crystal & symmetry & case & functional & remark & engineering tensile strain at peak stress [%] \\
\hline
platinum dialuminide (PtAl$_{2}$) & Fm$\bar{3}$m, cubic & fluorite structure, uniaxial tension along [100], all other stress components relaxed & PBEsol & not checked against measurements; in r2SCAN an instability sets in before the peak & 55 \\
GaP & F-43m & in tension along [111], other stresses relaxed & PBEsol & not checked against measurements & 16 \\
LiTaO3 & R3c & LiNbO3-type structure, in tension along [0001], other stresses relaxed & PBEsol & not checked against measurements; in r2SCAN an instability sets in before the peak & 20 \\
elemental ruthenium (Ru) & P6$_{3}$/mmc, hexagonal & tensile loading in the [10$\bar{1}$0] direction, uniaxial stress state & r2SCAN & not checked against measurements & 15 \\
gallium monoarsenide (GaAs) & F$\bar{4}$3m, cubic & tensile loading in the [210] direction, uniaxial stress state & RPBE & not checked against measurements & 25 \\
wolfram (W) & Im$\bar{3}$m, cubic & tensile loading in the [211] direction, uniaxial stress state & RPBE & not checked against measurements & 15 \\
titanium (Ti) & P6$_{3}$/mmc, hexagonal & tensile loading in the [10$\bar{1}$0] direction, uniaxial stress state & PBEsol & not checked against measurements; in r2SCAN the structure is unstable, or nearly so, even before it's strained; sensitive to the electronic smearing; earlier instabilities weren't tested & 20 \\
columbium (Nb) & Im$\bar{3}$m, cubic & tensile loading in the [110] direction, uniaxial stress state & r2SCAN & not checked against measurements; the structure may change to another form before the highest stress; in r2SCAN an instability sets in before the peak & 37.5 \\
elemental iron (Fe) & Im$\bar{3}$m, cubic & tensile loading in the [111] direction, uniaxial stress state & RPBE & not checked against measurements; functionals differ widely for this metal; in PBEsol an instability sets in before the peak & 27.5 \\
InP & F-43m & in tension along [100], other stresses relaxed & r2SCAN & not checked against measurements & 35 \\
aluminium nitride (AlN) & P6$_{3}$mc, hexagonal & wurtzite phase, under uniaxial tensile stress in the [10$\bar{1}$1] direction & RPBE & not checked against measurements & 19.7 \\
lithium metaniobate (LiNbO$_{3}$) & R3c, rhombohedral & LiNbO$_{3}$ structure, under uniaxial tensile stress along [10$\bar{1}$1] & r2SCAN & not checked against measurements; the structure may change to another form before the highest stress; in r2SCAN an instability sets in before the peak & 20 \\